| compound | symmetry | case | theory | remark | result | measured |
|---|---|---|---|---|---|---|
| GaTlSi₂O₆ | P1 | (001)-oriented surface | r2SCAN | may be polar | γ_surf 1.18 J m-2 | - |
| InSb₃O₆ | P2₁/c | - | HSE06 | - | theoretical Eg^dir 2.54 eV | - |
| Sc₃Sb₂S | P3̄m1 | - | r2SCAN+rVV10 | - | atomic volume 22.4 Å3/atom | - |
| SnZnAg₂Te₂S₂ | Fmm2 | - | HSEsol | - | magnetic moment 0.00 μB/atom | - |
| YAgO2 | R-3m | - | r2SCAN | - | crystallographic density Dx 5.76 g/cm^3; decomposition energy (negative if stable) -6 meV per atom; cohesive energy (E_coh) 5.65 eV atom⁻¹ | - |
| Ga2SiPo | I-42d | - | r2SCAN+rVV10 | - | crystallographic density Dx 5.85 g/cm^3; decomposition energy (negative if stable) 54 meV per atom; cohesive energy (E_coh) 3.40 eV atom⁻¹ | - |
| stannite CdAg₂GeSe₄ | - | - | r2SCAN | - | magnetic moment 0.00 μB/atom | - |
| MgB₂N₂ | R3̄m | (101̄7)-oriented surface | r2SCAN | - | γ_surf 0.60 J m-2 | - |
| Cu₄MgP₂ | P4₂/mnm | start: r²SCAN | G₀W₀@r2SCAN | - | τe at 2 eV (G₀W₀) 12.0 fs; inelastic mean free path (IMFP) of 2 eV electrons from G₀W₀ 7.4 nm; G0W0 quasiparticle lifetime of holes 2 eV below the Fermi level 8.9 fs; inelastic mean free path (IMFP) of 2 eV holes from G₀W₀ 3.1 nm; inelastic mean free path (IMFP) of 5 eV electrons from G₀W₀ 2.5 nm | - |
| SnSiTe₂ | Cm | - | HSE06 with spin-orbit coupling | - | theoretical energy gap 0.28 eV | - |
| Ga₉Rh₂ | I4/m | (110)-oriented surface | r2SCAN | - | γ_surf 0.55 J m-2 | - |
| chernovite (YAsO₄) | - | temperature: 300 | r2SCAN | - | phonon thermal conductivity κph in the direction where it is highest, from the Boltzmann equation with r2SCAN at room temperature 18.04 W/m-K; isotopically pure average lattice thermal conductivity at room temperature (r2SCAN, BTE) 13.46 W/m-K; four-phonon scattering fraction for heat-carrying modes at room temperature from the Boltzmann transport equation with r2SCAN 5.0 %; phonon mean-free-path at a normalised accumulated thermal conductivity of 0.5 at room temperature (Peierls–Boltzmann equation, r²SCAN) 36.0 nm; r2SCAN-BTE κl ∥ a at room temperature 11.14 W/m-K; κ_lat,b (300 K, BTE, r2SCAN) 11.14 W/m-K | - |
| rock-salt HgTe | Fm-3m | - | r2SCAN+rVV10 | - | bulk modulus K 59 GPa | HgTe (zincblende, F-43m): bulk modulus 42.3 GPa |
| Re₄W₃Al₄NaO₂₇ | Pc | - | r2SCAN | - | ΔEf -2.31 eV atom⁻¹ | - |
| Ca₂Si₅N₈ | Cc | - | HSE06 | - | theoretical Eg^dir 4.88 eV | - |
| PtNiO₃ | Pna2₁ | - | r2SCAN+U | - | atomic volume 10.1 Å3/atom | - |
| Lu3BN | R-3m | - | r2SCAN | - | shear modulus μ 61 GPa; modulus of elasticity 152 GPa | - |
| Sn3AsTe2 | P-3m1 | spin-orbit: if heavy | Eliashberg theory (on r2SCAN's linear response, with PBEsol's spin-orbit correction) | - | Tc (isotropic Migdal–Eliashberg) 4.1 K; Tc (anisotropic Eliashberg, r2SCAN, any SOC correction included) 4.2 K; λ 0.87; ω_log (r2SCAN, with any SOC correction) 8.2 meV; Sommerfeld coefficient γ (r2SCAN, SOC-corrected where applicable) 10.93 mJ/(mol K²); clean-limit London penetration depth (r2SCAN, with any spin-orbit correction) 58 nm | - |
| Al4Ge3O12 | C2/m | temperature: 300 | Boltzmann equation in the hybrid HSE06 | - | HSE06-BTE ⟨κl⟩ at room temperature 22.88 W/m-K; κL along the lowest-κ direction at room temperature (HSE06, BTE) 13.91 W/m-K; κph anisotropy ratio (max/min, 300 K, HSE06-BTE) 2.62; mean relative phonon linewidth at room temperature (BTE, HSE06) 0.86 %; κC/(κP + κC) at room temperature (phonon BTE, HSE06) 2.44 % | - |
| Ge₇Se₈ | Amm2 | - | r2SCAN with independent particles and HSE06's gap, at long wavelengths | - | independent-particle birefringence Δn in the long-wavelength limit 0.328; zero-frequency IPA refractive index n(0) 2.99 | - |
| Pt₁₀CsAs₃ | Amm2 | - | r2SCAN | - | bulk modulus K 96 GPa | - |
| PrK₂SbS₄ | P2₁ | - | r2SCAN+rVV10 | - | atomic volume 27.4 Å3/atom | - |
| NbTiLa₂O₃N₃ | Pm | - | r2SCAN | - | bulk modulus K 165 GPa | - |
| PtI2 | Pnnm | temperature: 900, bands: hse06, carriers: electrons, doping: 19 | phonons at Γ and the response to a field (r2SCAN) | - | static dielectric constant used in AMSET 6.3; effective polar optical phonon energy ħω_po 5 meV | - |
| V₃BN | Cmcm | - | PBEsol | - | logarithmic average phonon frequency ω_log 36.3 meV; intrinsic London penetration depth 64 nm; clean-limit coherence length 783 nm; λ × mean-squared phonon energy 722 meV² | - |
| TiAlScBeO₆ | P2₁/c | - | r2SCAN | - | r2SCAN-BTE κl ∥ a at room temperature 8.51 W/m-K; κ_lat,b (300 K, BTE, r2SCAN) 7.23 W/m-K; lattice thermal conductivity κL in the c direction at room temperature from the phonon BTE with the r2SCAN functional 8.07 W/m-K; phonon mean-free-path at a normalised accumulated thermal conductivity of 0.5 at room temperature (Peierls–Boltzmann equation, r²SCAN) 46.4 nm; isotopically pure average lattice thermal conductivity at room temperature (r2SCAN, BTE) 7.95 W/m-K; four-phonon scattering fraction for heat-carrying modes at room temperature from the Boltzmann transport equation with r2SCAN 3.5 % | - |
| PtPd₂ | P3̄m1 | (011̄1)-oriented surface | r2SCAN+rVV10 | - | vacuum work function 5.48 eV | - |
| Hf4CN3 | P4/mmm | - | r2SCAN | - | shear modulus μ 183 GPa; modulus of elasticity 449 GPa | - |
| Zn₄Cd₃HgMg₄As₈ | I4₁ | - | r2SCAN | - | ΔEf -0.36 eV atom⁻¹ | - |
| BeSiP₂ | P4̄m2 | - | r2SCAN | - | crystallographic density Dx 2.47 g/cm^3; decomposition energy (negative if stable) 8 meV per atom; cohesive energy (E_coh) 4.25 eV atom⁻¹ | - |
| cubic Laves phase Co₂Lu | Fd3̄m | - | PBEsol | - | direction-averaged CLTE (PBEsol, full QHA, T = 300 K) 11.9 ppm/°C; absolute ratio of negative- to positive-Grüneisen mode contributions to thermal expansion at room temperature (PBEsol) 0.00 % | - |
| Au₃Fe₄CuO₈ | R3̄m | - | r2SCAN+U | - | bulk modulus K 163 GPa | - |